r2SCAN meta-GGA run on threefold-coordinated Ga with a dangling bond, bonded to two As and one O, near the interface of Al2O3 on the Ga-terminated GaAs(001) surface, 0.5 Å into the GaAs from interface 2, the lower cation-terminated (001) face of GaAs against Al2O3, total charge 0, reaction: Ga• + H2 → Ga-H + H (remark: one path at one site in one model; the released atom ends up bonded, not free; only H's modes are counted; not checked against measurements) finished: ZPE correction to E_a,fwd with ordinary hydrogen (protium) = -0.113 eV, zero-point vibrational energy (ZPVE) correction to the forward barrier height, deuterium case = -0.080 eV, ΔZPE‡_rev (H) = -0.098 eV, change in reverse barrier height due to zero-point energy, D case = -0.070 eV, zero-point vibrational energy (ZPVE) correction to the energy of reaction, with H = -0.015 eV, change in reaction energy due to zero-point energy, deuterated = -0.011 eV
transition-state theory on r2SCAN+rVV10 run on bare amorphous HfO2, HfCl4 adsorbed, 1.19 nm² cell (remark: one patch of a glass that a learned potential made; the adsorbed molecule has a nearly broken bond) finished: molecular desorption activation energy from the local Arrhenius slope at 250 °C = 3.60 eV, lg(A/s⁻¹) for desorption of the undissociated molecule, T = 250 °C = 17.2, log10 of the rate coefficient for molecular desorption in s⁻¹ at 150 °C = -25.7, log10 of the rate coefficient for molecular desorption in s⁻¹ at 250 °C = -17.5, log10 of the rate coefficient for molecular desorption in s⁻¹ at 350 °C = -11.9, log10 of the rate coefficient for molecular desorption in s⁻¹ at 450 °C = -8.0